First-principles data

monoclinic B3Ba2Ca2N6Na in C2/m by r²SCAN -> formation energy per atom -1.23 eV/atom
PtTl2 in I4/mcm by r²SCAN+rVV10 -> formation energy per atom -0.11 eV/atom
GeSiS3 in P21/c by r²SCAN+rVV10 -> formation energy per atom -0.55 eV/atom
rhombohedral F30GeNa6Th7 in R-3 by r²SCAN -> formation energy per atom -3.91 eV/atom
Cs8RaTi2O9 in P1 by r²SCAN -> formation energy per atom -2.20 eV/atom
tetragonal KRh14Te2 in P4/mmm by r²SCAN+rVV10 -> formation energy per atom -0.12 eV/atom
monoclinic C3Te2Tm6 in C2/m by r²SCAN+rVV10 -> formation energy per atom -0.96 eV/atom
Na2AcNiAl21O35 in P-1 by r²SCAN -> formation energy per atom -3.16 eV/atom
cubic Ga16Lu6Os6Si in Fm-3m by MS2 -> formation energy per atom -0.46 eV/atom
orthorhombic Na2PdSe2 in Immm by r²SCAN+rVV10 -> formation energy per atom -0.93 eV/atom
tetragonal AlGeRu2Si in P4/mmm by r²SCAN -> formation energy per atom -0.55 eV/atom
rhombohedral HfNa8O18Si6 in R-3m by r²SCAN -> formation energy per atom -2.78 eV/atom